Calculated properties

K₃NaSn₃Se₈ in P4/nbm by r²SCAN+rVV10, calibrated → IS (119Sn) 1.60 mm/s
AgRhTe4 in P2/m by Meep, on r²SCAN → ER of the wire-grid polarizer (WGP) at 193 nm 19.6 dB, wire-grid transmission for the passed polarisation at 193 nm 27 %
Ca3VO6 in Cmc21 by HSE → computed band-gap energy 2.47 eV
NbPS in Immm by r²SCAN → mass density 5.28 g cm⁻³, decomposition energy (negative if stable) 42 meV/atom, atomization energy per atom 5.22 eV per atom, N(E_F) 0.46 per eV per atom; vs experimental value: density 5.29 g/cm³ (powder)
Cu₂MgGeSe₄ in Pmn2₁ by r²SCAN → bulk modulus B_0 62 GPa
Sc₂Mo in P2₁/m, non-spin-polarized by r²SCAN → mass density 4.98 g cm⁻³, atomization energy per atom 4.37 eV per atom, N(E_F) 1.143 per eV per atom
KAg₄In₈ in I4/mmm by r²SCAN → volume per atom 23.2 A^3/atom
Sr3Mg6In5 in Immm by linear response in r²SCAN → electron-phonon coupling strength 0.57
TaW in Cmmm by r²SCAN+rVV10 → mass density 18.20 g cm⁻³, decomposition energy (negative if stable) 45 meV/atom, atomization energy per atom 8.43 eV per atom, N(E_F) 0.75 per eV per atom
KTbO₂ in R3̄m by HSE → electronic part of the relative permittivity (ε_el) 3.24, lowest zone-center optical phonon frequency 97 1/cm, ω_max(Γ) with LO–TO splitting 524 1/cm
Ag₂CdGeO₄ in I4̄ by HSE → computed minimum vertical gap between the valence and conduction bands 1.58 eV
hexagonal close-packed Tm by r²SCAN+rVV10 (remark: 4f moments left out) → total magnetic moment per atom 0.58 μB/atom; vs experimental value: saturation moment per atom 7.1 μB (hcp)
Ga₄Se₃S in P6₃mc by r²SCAN+D4 → bulk modulus B_0 32 GPa
sulvanite-type Cu₃VSe₄ by r²SCAN+rVV10 → largest eigenvalue of κ_lat (r2SCAN, phonon BTE, T = 300 K) 7.80 W/(m K)
Mg₂ZnTe₃ in Cc, temperature: 300, mass of: Zn, mass: 24.3 by Boltzmann equation in r²SCAN, with Zn's mass set to 24.3 → average lattice thermal conductivity at room temperature (BTE, r2SCAN) with the atomic mass of one element changed 12.46 W/(m K), largest eigenvalue of κ_lat (r2SCAN, phonon BTE, T = 300 K, one element's mass altered) 13.42 W/(m K), lattice thermal conductivity along the least conductive direction at room temperature (BTE, r2SCAN, one element's atomic mass modified) 11.45 W/(m K), r2SCAN-BTE phonon thermal conductivity anisotropy factor (highest/lowest direction) at room temperature after changing the atomic mass of one element 1.17, κ_lat (avg., isotopically pure, 300 K, r2SCAN-BTE, mass of one element modified) 13.02 W/(m K), mean relative phonon linewidth at room temperature (BTE, r2SCAN, one element's mass changed) 0.83 %
Na₂W₂O₇ in P1̄ by HSE → computed minimum vertical gap between the valence and conduction bands 4.95 eV
Ga₃O₃N in R3̄m by GGA-PBEsol → E_f -1.51 eV per atom
In₂AlN₃ in Cmc2₁, gap: G0W0, wavelength: 589, thickness: 500 by r²SCAN with independent particles and G0W0's gap → polarization anisotropy of the absorption onset 0.04 eV, optical absorption coefficient α at 589 nm 0.00 per μm, theoretical maximum solar cell efficiency for a film 500 nm thick 16.7 %, high-frequency dielectric constant ε_∞ in the independent-particle approximation 5.40
Zn₃BeS₄ in I4̄2m by a learned potential, harmonic, on a structure that the potential relaxed and DFT didn't → lowest Γ-point optical phonon frequency from a machine-learned potential (negative if imaginary) 104 1/cm, MLIP highest zone-center phonon frequency without the non-analytical correction 535 1/cm, lowest cell-doubling zone-boundary phonon frequency (MLIP, imaginary modes shown as negative) 76 1/cm, wavenumber of the largest imaginary mode from a machine-learned force field (written as negative, 0 if absent) 0 1/cm, maximum phonon frequency (machine-learning potential) 576 1/cm, MLIP-predicted mean phonon wavenumber 264 1/cm
MnSb₃ in Im3̄ by r²SCAN → maximum magnetic moment on an individual atom 3.80 μB, magnetisation μ_0M 0.00 T, unsigned degree of spin polarisation at E_F 0.00 %, energy change from FM to the most stable non-FM ordering -16 meV per magnetic atom
NaAlSe2 in I4/mcm, element: Na by r²SCAN, harmonic → one-dimensional root-mean-square displacement of sodium at 298 K from r2SCAN 0.217 angstrom
Sr₆In₂N in P1̄ by r²SCAN → E_f -0.54 eV per atom
Sr₃GaN₃ in P6₃/m by ensemble Monte Carlo (on r²SCAN's valleys corrected by HSE06) → electron ⟨v⟩ over the first 50 nm travelled at F = 300 kV/cm 2.86 10⁷ cm/s, electron drift velocity at 300 kV/cm 1.35 10⁷ cm/s
Ti₄NbIn₃ in I4/mmm by r²SCAN → mass density 7.08 g cm⁻³, decomposition energy (negative if stable) 6 meV/atom, atomization energy per atom 4.28 eV per atom, N(E_F) 0.48 per eV per atom